First-principles data

Compound & Case & Functional & Remark & Result \\
\hline
CH$_{3}$CCHC(CH$_{2}$)O adsorbed on the Mo (110) facet & - & optB88-vdW//rev-vdW-DF2 & the same calculation in rev-vdW-DF2 missed its lab check & ΔE$_{f}$ (vs. CH$_{4}$(g), H$_{2}$O(g), H$_{2}$(g)) 2.50 eV \\
a-InGaZnO$_{4}$ cooled at a rate of 3 × 10¹² K/s & Zn atom (neighbours O at 1.95, 1.95, 1.96 and 2.00 Å; nearest metal In at 3.00 Å; 4.76 Å from the defect) at an O vacancy (charge +1; the missing O was bonded to 2 Ga and 1 Zn; nearest metals Ga at 1.8 Å, Zn at 2.0 Å, Ga at 2.6 Å, Ga at 3.0 Å and Zn at 3.5 Å) & LAK on r2SCAN geometries & not checked against measurements; a learned potential made the glass; the isotropic part lacks core polarization; this form is never the stable one in HSE06 & ⁶⁷Zn isotropic hyperfine parameter A$_{iso}$ 11.8 MHz; smallest-magnitude principal value of the ⁶⁷Zn hyperfine tensor 10.7 MHz; principal ⁶⁷Zn HFCC (middle in magnitude) 11.1 MHz; ⁶⁷Zn hyperfine coupling A$_{zz}$ (largest-magnitude principal value) 13.8 MHz \\
SiO$_{2}$(101) (α-cristobalite, 4.9 single silanols/nm²) & band of the bend of OH bonded to Hf (2 modes per cell) at the reacting site after the step Hf-O-H* + SiH3(NiPr2) → Hf-O-SiH3* + HNiPr2 (earlier: HfCl4 binds at O-H and loses Cl as HCl, then H2O replaces the grafted group's Cl with OH, releasing HCl (three times)), 1.6 nm² cell & r2SCAN+rVV10 & not checked against measurements; the product may have lower forms; less sure, as it couples to atoms that were held & surface-normal component of the infrared intensity per cell 32 km/mol \\
reaction RuCp2* → Ru(Cp)* + (Cp)* on Ru(0001) precovered with 1.3 (Cp) per nm² & 1.59 nm² cell & RPBE//rev-vdW-DF2 & DFT didn't follow the whole path; it binds differently on the clean surface; the clean surface's value is doubtful & ΔE$_{TS}$ relative to the clean surface (gas-phase reference for both) 0.71 eV \\